First-principles data

Formula; Case; Theory; Remark; Result
substrate-free HfO₂ film 8 cation layers thick, cut parallel to the (100) plane of the tetragonal P42/nmc crystal; both surfaces with 3 × (2 F in place of one O) per 37 Å² cell each, indexed to a 3.6 Å × 3.6 Å × 5.2 Å cell; one-shot HSE06 on r²SCAN+rVV10 orbitals and geometries; "not checked against measurements; it may have no barrier to the lower form; only metastable"; "surface energy σ (mean of both faces, relative to the crystal and free HF and H2O at 0 K) -0.79 J/m²; relative energy (references: monoclinic P21/c bulk, free HF and free H₂O, 0 K) -71.2 meV per cation"
slab model of the orthorhombic Pca21 ZrO₂ (011) surface (free-standing, 8 cation layers); c as the polar axis, 1×2 slab, 1 O²⁻ removed from the negative side and placed on the positive side in each 76 Å² cell; r²SCAN on r²SCAN+rVV10 geometries; not checked against measurements; "surface energy σ (mean of both faces) 1.55 J/m²; total energy relative to the bulk m-phase (P21/c) 507.9 meV per cation; parent-crystal ΔE vs. bulk monoclinic (P21/c) 50.0 meV per cation; vacuum level step across the film (positive-polarization side minus negative-polarization side) -0.23 eV"
substrate-free Hf₀.₅Zr₀.₅O₂ film 3 cation layers thick, cut parallel to the (011) plane of the monoclinic P21/c crystal; layered order with Hf and Zr each on every other plane, no surface passivation; LDA on r²SCAN+rVV10 geometries; not checked against measurements; "surface energy σ (mean of both faces) 1.90 J/m²; total energy relative to the bulk m-phase (P21/c) 1484.8 meV per cation; absolute vacuum-level difference between the two surfaces 0.70 eV"